With LAK on r2SCAN geometries, we obtain for an In atom (neighbours O at 2.02, 2.08, 2.10, 2.27 and 2.35 Å; nearest metal In at 3.28 Å; 6.81 Å from the defect) at an O vacancy holding one H (charge 0; as H on metal; the missing O was bonded to 2 In and 1 Zn; nearest metals In at 1.8 Å, In at 2.0 Å, In at 2.6 Å, Ga at 3.2 Å and Ga at 3.3 Å) in a-InGaZnO4 model prepared by cooling at 270 K/ps (remark: not checked against measurements; a learned potential made the glass; the isotropic part lacks core polarization; this form is never the stable one in HSE06) a ¹¹⁵In isotropic hyperfine coupling constant of 43.6 MHz, a smallest-magnitude eigenvalue of the In-115 hyperfine matrix of 42.0 MHz, a principal hyperfine parameter Aii of ¹¹⁵In (second largest in magnitude) of 42.2 MHz and a principal value of A(¹¹⁵In) with the largest magnitude of 46.6 MHz.
Calculations on an In atom (neighbours O at 2.15, 2.19, 2.21 and 2.24 Å; nearest metal Ga at 3.12 Å; 2.0 Å from the defect) with the most spin in its sphere at an O vacancy holding one H (charge 0; as H on metal; the missing O was bonded to 1 In, 1 Ga and 1 Zn; nearest metals Ga at 1.9 Å, In at 2.0 Å, Zn at 2.3 Å, In at 2.8 Å and Ga at 3.0 Å) in amorphous mixed oxide of indium, gallium and zinc in the atomic proportions 3:2:1 with HSE06 on r2SCAN geometries (remark: not checked against measurements; a learned potential made the glass; it may ionize in a larger cell; this method's Ga and In couplings were 30 to 70% too small in two measured radicals; the isotropic part lacks core polarization; this form is never the stable one in HSE06) yield a ¹¹⁵In isotropic hyperfine coupling constant of 4991 MHz, a smallest-magnitude eigenvalue of the In-115 hyperfine matrix of 4911 MHz, a principal hyperfine parameter Aii of ¹¹⁵In (second largest in magnitude) of 4913 MHz and a principal value of A(¹¹⁵In) with the largest magnitude of 5147 MHz.
With LAK on r2SCAN geometries, we obtain for an In atom (neighbours O at 2.12, 2.14, 2.22, 2.24, 2.31 and 2.44 Å; nearest metal In at 3.10 Å; 4.93 Å from the defect) at an O vacancy (charge +1; the missing O was bonded to 1 In and 2 Ga; nearest metals Ga at 1.7 Å, Ga at 1.7 Å, In at 2.6 Å, In at 3.6 Å and In at 3.9 Å) in amorphous In-Ga oxide (In:Ga = 1:1) (remark: not checked against measurements; a learned potential made the glass; the isotropic part lacks core polarization; this form is never the stable one in HSE06) a ¹¹⁵In isotropic hyperfine coupling constant of 120 MHz, a smallest-magnitude eigenvalue of the In-115 hyperfine matrix of 118 MHz, a principal hyperfine parameter Aii of ¹¹⁵In (second largest in magnitude) of 118 MHz and a principal value of A(¹¹⁵In) with the largest magnitude of 125 MHz.
Calculations on an In atom (neighbours O at 2.10, 2.11, 2.14, 2.19 and 2.21 Å; nearest metal Ga at 3.02 Å; 6.35 Å from the defect) at interstitial H (charge 0; as H on metal; nearest metals Zn at 1.7 Å, Zn at 2.6 Å, Ga at 2.9 Å, Ga at 3.2 Å and Zn at 3.3 Å) in amorphous mixed oxide of indium, gallium and zinc in the atomic proportions 1:2:1 with LAK on r2SCAN geometries (remark: a learned potential made the glass; the structure isn't a minimum in HSE06; the isotropic part lacks core polarization; this form is never the stable one in HSE06) yield a ¹¹⁵In isotropic hyperfine coupling constant of 14.5 MHz, a smallest-magnitude eigenvalue of the In-115 hyperfine matrix of 13.4 MHz, a principal hyperfine parameter Aii of ¹¹⁵In (second largest in magnitude) of 13.7 MHz and a principal value of A(¹¹⁵In) with the largest magnitude of 16.5 MHz.
Calculations on an In atom (neighbours O at 2.03, 2.10, 2.13, 2.21 and 2.32 Å; nearest metal Zn at 2.90 Å; 2.37 Å from the defect) at an O vacancy (charge +1; the missing O was bonded to 1 In and 3 Zn; nearest metals Zn at 2.0 Å, Zn at 2.2 Å, In at 2.4 Å, Zn at 2.8 Å and Zn at 3.4 Å) in indium zinc oxide (amorphous, 1 In per 3 Zn) with HSE06 on r2SCAN geometries (remark: not checked against measurements; a learned potential made the glass; it may ionize in a larger cell; this method's Ga and In couplings were 30 to 70% too small in two measured radicals; the isotropic part lacks core polarization; this form is never the stable one in HSE06) yield a ¹¹⁵In isotropic hyperfine coupling constant of 123 MHz, a smallest-magnitude eigenvalue of the In-115 hyperfine matrix of 115 MHz, a principal hyperfine parameter Aii of ¹¹⁵In (second largest in magnitude) of 116 MHz and a principal value of A(¹¹⁵In) with the largest magnitude of 136 MHz.
With LAK on r2SCAN geometries, we obtain for an In atom (neighbours O at 2.05, 2.08, 2.10, 2.18 and 2.63 Å; nearest metal Zn at 2.89 Å; 2.15 Å from the defect) at an O vacancy (charge +1; the missing O was bonded to 2 In and 1 Zn; nearest metals Zn at 1.7 Å, In at 2.1 Å, In at 2.1 Å, Zn at 2.9 Å and Zn at 3.2 Å) in indium zinc oxide (amorphous, 1 In per 2 Zn) (remark: not checked against measurements; a learned potential made the glass; the isotropic part lacks core polarization; this form is never the stable one in HSE06) a ¹¹⁵In isotropic hyperfine coupling constant of 37.0 MHz, a smallest-magnitude eigenvalue of the In-115 hyperfine matrix of 15.0 MHz, a principal hyperfine parameter Aii of ¹¹⁵In (second largest in magnitude) of 20.0 MHz and a principal value of A(¹¹⁵In) with the largest magnitude of 77.0 MHz.
With r²SCAN, we obtain for an In atom (neighbours O at 2.10, 2.11, 2.11, 2.14 and 2.21 Å; nearest metal Ga at 3.06 Å; 2.36 Å from the defect) at an O vacancy (charge +1; the missing O was bonded to 4 In; nearest metals In at 2.1 Å, In at 2.2 Å, In at 2.4 Å, In at 2.5 Å and Ga at 3.4 Å) in indium gallium oxide (amorphous, 2 In per 1 Ga) (remark: not checked against measurements; a learned potential made the glass; it may ionize in a larger cell; this method's Ga and In couplings were 30 to 70% too small in two measured radicals; the isotropic part lacks core polarization; this form is never the stable one in HSE06) a ¹¹⁵In isotropic hyperfine coupling constant of 413 MHz, a smallest-magnitude eigenvalue of the In-115 hyperfine matrix of 403 MHz, a principal hyperfine parameter Aii of ¹¹⁵In (second largest in magnitude) of 405 MHz and a principal value of A(¹¹⁵In) with the largest magnitude of 432 MHz.
With LAK on r2SCAN geometries, we obtain for an In atom (neighbours O at 2.03, 2.07, 2.07 and 2.13 Å; nearest metal Zn at 3.28 Å; 2.29 Å from the defect) at an O vacancy (charge +1; the missing O was bonded to 3 In; nearest metals In at 1.7 Å, In at 2.2 Å, In at 2.3 Å, Ga at 3.1 Å and Zn at 3.4 Å) in amorphous mixed oxide of indium, gallium and zinc in the atomic proportions 2:3:1 (remark: not checked against measurements; a learned potential made the glass; the isotropic part lacks core polarization; this form is never the stable one in HSE06) a ¹¹⁵In isotropic hyperfine coupling constant of 264 MHz, a smallest-magnitude eigenvalue of the In-115 hyperfine matrix of 250 MHz, a principal hyperfine parameter Aii of ¹¹⁵In (second largest in magnitude) of 252 MHz and a principal value of A(¹¹⁵In) with the largest magnitude of 289 MHz.
With LAK on r2SCAN geometries, we obtain for an In atom (neighbours O at 2.06, 2.07, 2.07 and 2.07 Å; nearest metal Zn at 3.12 Å; 2.58 Å from the defect) at an O vacancy (charge +1; the missing O was bonded to 2 In and 1 Ga; nearest metals In at 2.1 Å, Ga at 2.5 Å, In at 2.6 Å, Zn at 3.1 Å and In at 4.0 Å) in amorphous mixed oxide of indium, gallium and zinc in the atomic proportions 1:1:2 (remark: not checked against measurements; a learned potential made the glass; the isotropic part lacks core polarization; this form is never the stable one in HSE06) a ¹¹⁵In isotropic hyperfine coupling constant of 102 MHz, a smallest-magnitude eigenvalue of the In-115 hyperfine matrix of 85.0 MHz, a principal hyperfine parameter Aii of ¹¹⁵In (second largest in magnitude) of 87.0 MHz and a principal value of A(¹¹⁵In) with the largest magnitude of 135 MHz.
Calculations on an In atom (neighbours O at 2.09, 2.13, 2.16, 2.18 and 2.21 Å; nearest metal Zn at 2.97 Å; 4.91 Å from the defect) at an O vacancy (charge +1; the missing O was bonded to 1 In and 4 Zn; nearest metals Zn at 2.0 Å, Zn at 2.0 Å, Zn at 2.0 Å, In at 2.5 Å and Zn at 2.7 Å) in amorphous In-Zn oxide (In:Zn = 1:5) with HSE06 on r2SCAN geometries (remark: not checked against measurements; a learned potential made the glass; it may ionize in a larger cell; this method's Ga and In couplings were 30 to 70% too small in two measured radicals; the isotropic part lacks core polarization; this form is never the stable one in HSE06) yield a ¹¹⁵In isotropic hyperfine coupling constant of 48.9 MHz, a smallest-magnitude eigenvalue of the In-115 hyperfine matrix of 48.1 MHz, a principal hyperfine parameter Aii of ¹¹⁵In (second largest in magnitude) of 48.3 MHz and a principal value of A(¹¹⁵In) with the largest magnitude of 50.4 MHz.
Calculations on an In atom (neighbours O at 2.10, 2.15, 2.15, 2.16, 2.28 and 2.31 Å; nearest metal Zn at 2.99 Å; 3.07 Å from the defect) at interstitial H (charge 0; as H on metal; nearest metals Zn at 1.7 Å, Zn at 1.8 Å, In at 3.0 Å, In at 3.1 Å and Zn at 3.2 Å) in indium zinc oxide (amorphous, 1 In per 1 Zn) with HSE06 on r2SCAN geometries (remark: a learned potential made the glass; the structure isn't a minimum in HSE06; this method's Ga and In couplings were 30 to 70% too small in two measured radicals; the isotropic part lacks core polarization; this form is never the stable one in HSE06) yield a ¹¹⁵In isotropic hyperfine coupling constant of -42.5 MHz, a smallest-magnitude eigenvalue of the In-115 hyperfine matrix of -41.4 MHz, a principal hyperfine parameter Aii of ¹¹⁵In (second largest in magnitude) of -42.6 MHz and a principal value of A(¹¹⁵In) with the largest magnitude of -43.5 MHz.
With LAK on r2SCAN geometries, we obtain for an In atom (neighbours O at 2.10, 2.11, 2.17, 2.22, 2.24 and 2.39 Å; nearest metal Ga at 2.88 Å; 4.55 Å from the defect) at an O vacancy (charge +1; the missing O was bonded to 1 In and 2 Ga; nearest metals Ga at 2.1 Å, In at 2.1 Å, Ga at 2.6 Å, Ga at 2.9 Å and Ga at 3.4 Å) in indium gallium oxide (amorphous, 1 In per 5 Ga) (remark: not checked against measurements; a learned potential made the glass; it may ionize in a larger cell; the isotropic part lacks core polarization; this form is never the stable one in HSE06) a ¹¹⁵In isotropic hyperfine coupling constant of 170 MHz, a smallest-magnitude eigenvalue of the In-115 hyperfine matrix of 169 MHz, a principal hyperfine parameter Aii of ¹¹⁵In (second largest in magnitude) of 170 MHz and a principal value of A(¹¹⁵In) with the largest magnitude of 171 MHz.
Calculations on an In atom (neighbours O at 2.07, 2.13, 2.15, 2.23 and 2.24 Å; nearest metal Zn at 3.03 Å; 2.29 Å from the defect) at an O vacancy (charge +1; the missing O was bonded to 3 In; nearest metals In at 1.8 Å, In at 2.3 Å, In at 3.4 Å, In at 3.6 Å and In at 3.7 Å) in indium zinc oxide (amorphous, 2 In per 1 Zn) with r²SCAN (remark: not checked against measurements; a learned potential made the glass; it may ionize in a larger cell; this method's Ga and In couplings were 30 to 70% too small in two measured radicals; the isotropic part lacks core polarization; this form is never the stable one in HSE06) yield a ¹¹⁵In isotropic hyperfine coupling constant of 636 MHz, a smallest-magnitude eigenvalue of the In-115 hyperfine matrix of 603 MHz, a principal hyperfine parameter Aii of ¹¹⁵In (second largest in magnitude) of 606 MHz and a principal value of A(¹¹⁵In) with the largest magnitude of 699 MHz.
Calculations on an In atom (neighbours O at 2.09, 2.10, 2.16, 2.19 and 2.23 Å; nearest metal In at 3.12 Å; 4.32 Å from the defect) at an O vacancy (charge +1; the missing O was bonded to 3 In; nearest metals In at 1.8 Å, In at 2.1 Å, In at 2.3 Å, In at 3.1 Å and Ga at 3.3 Å) in amorphous In-Ga-Zn oxide (In:Ga:Zn = 2:1:1) with LAK on r2SCAN geometries (remark: not checked against measurements; a learned potential made the glass; it may ionize in a larger cell; the isotropic part lacks core polarization; this form is never the stable one in HSE06) yield a ¹¹⁵In isotropic hyperfine coupling constant of 169 MHz, a smallest-magnitude eigenvalue of the In-115 hyperfine matrix of 167 MHz, a principal hyperfine parameter Aii of ¹¹⁵In (second largest in magnitude) of 167 MHz and a principal value of A(¹¹⁵In) with the largest magnitude of 174 MHz.
With r²SCAN, we obtain for an In atom (neighbours O at 2.04, 2.09, 2.10, 2.19 and 2.28 Å; nearest metal Ga at 3.10 Å; 5.02 Å from the defect) at an O vacancy holding one H (charge 0; as H on metal; the missing O was bonded to 3 Ga; nearest metals Ga at 1.8 Å, Ga at 1.8 Å, Ga at 2.0 Å, Ga at 3.5 Å and Zn at 3.5 Å) in amorphous In-Ga-Zn oxide (In:Ga:Zn = 1:3:2) (remark: not checked against measurements; a learned potential made the glass; it may ionize in a larger cell; this method's Ga and In couplings were 30 to 70% too small in two measured radicals; the isotropic part lacks core polarization; this form is never the stable one in HSE06) a ¹¹⁵In isotropic hyperfine coupling constant of 221 MHz, a smallest-magnitude eigenvalue of the In-115 hyperfine matrix of 217 MHz, a principal hyperfine parameter Aii of ¹¹⁵In (second largest in magnitude) of 218 MHz and a principal value of A(¹¹⁵In) with the largest magnitude of 228 MHz.
Calculations on an In atom (neighbours O at 2.12, 2.12, 2.12, 2.22, 2.22 and 2.33 Å; nearest metal Ga at 3.03 Å; 4.39 Å from the defect) at an O vacancy (charge +1; the missing O was bonded to 2 In, 1 Ga and 1 Zn; nearest metals Ga at 1.8 Å, In at 2.2 Å, In at 2.6 Å, Zn at 2.7 Å and Ga at 3.7 Å) in amorphous mixed oxide of indium, gallium and zinc in the atomic proportions 3:1:2 with HSE06 on r2SCAN geometries (remark: not checked against measurements; a learned potential made the glass; it may ionize in a larger cell; this method's Ga and In couplings were 30 to 70% too small in two measured radicals; the isotropic part lacks core polarization; this form is never the stable one in HSE06) yield a ¹¹⁵In isotropic hyperfine coupling constant of 138 MHz, a smallest-magnitude eigenvalue of the In-115 hyperfine matrix of 136 MHz, a principal hyperfine parameter Aii of ¹¹⁵In (second largest in magnitude) of 136 MHz and a principal value of A(¹¹⁵In) with the largest magnitude of 141 MHz.